Formula, System, Method, Bader partial charge on the gallium atom [e], Total ligand charge from Bader analysis [e], Displacement of the Ga atom away from the surface [Å], Shortest bond length between the Ga atom and the surface [Å], Residual coordination number of the Ga atom to the surface
GaF3(01-12) (5-fold-coordinated site), "top Ga atom (originally bonded to 5 F) carrying 1 NH3, 2.01 nm² cell", r²SCAN+rVV10, 2.17, 0.20, 0.24, 1.90, 5